3C-SiC (F-43m) with Cd on 6.25% of the Si sites (3.0×10²¹ cm⁻³), periodic array of neutral dopants, at the undoped r2SCAN lattice, no spin-orbit coupling | TASK on r²SCAN geometries (remark: not checked against measurements; its carriers are neither clearly free nor bound; the valence band edge is ill-defined) | theoretical lowest minority-spin in-gap impurity band centre, E − E_VBM 0.29 eV | theoretical bottom of the lowest-lying minority-spin impurity band within the bandgap, relative to the VBM 0.10 eV | theoretical E_top − E_VBM of the lowest minority-spin in-gap impurity band 0.89 eV | occupied fraction of the lowest minority-spin defect band inside the band gap 90 % | fraction on Cd of the lowest minority-spin impurity band in the gap 21 % | contribution from atoms neighbouring the Cd impurity to the lowest-lying minority-spin defect band in the gap 43 %
heavily Mg-doped 4H-SiC (P6_3mc) with 2.78% substitution on the Si sublattice (1.3×10²¹ cm⁻³), neutral dopants periodically arranged on quasi-cubic sites (4 C neighbors, symmetry 3m), undoped lattice constants from r2SCAN, SOC omitted | HSE06 on r²SCAN geometries (remark: not checked against measurements; another form is close in energy, and other methods may prefer it; the valence band edge is ill-defined) | theoretical lowest minority-spin in-gap impurity band centre, E − E_VBM 0.08 eV | theoretical bottom of the lowest-lying minority-spin impurity band within the bandgap, relative to the VBM -0.02 eV | theoretical E_top − E_VBM of the lowest minority-spin in-gap impurity band 0.55 eV | occupied fraction of the lowest minority-spin defect band inside the band gap 100 % | fraction on Mg of the lowest minority-spin impurity band in the gap 6 % | contribution from atoms neighbouring the Mg impurity to the lowest-lying minority-spin defect band in the gap 46 %
In-doped 4H-SiC (P6₃mc, 0.781% of C sites substituted, 3.8×10²⁰ cm⁻³), neutral dopants periodically arranged on hexagonal sites (4 Si neighbors, symmetry 3m), undoped lattice constants from r2SCAN, SOC omitted | r2SCAN (remark: not checked against measurements; another form is close in energy, and other methods may prefer it) | theoretical lowest minority-spin in-gap impurity band centre, E − E_VBM 1.13 eV | theoretical bottom of the lowest-lying minority-spin impurity band within the bandgap, relative to the VBM 1.09 eV | theoretical E_top − E_VBM of the lowest minority-spin in-gap impurity band 1.15 eV | occupied fraction of the lowest minority-spin defect band inside the band gap 100 % | fraction on In of the lowest minority-spin impurity band in the gap 31 % | contribution from atoms neighbouring the In impurity to the lowest-lying minority-spin defect band in the gap 26 %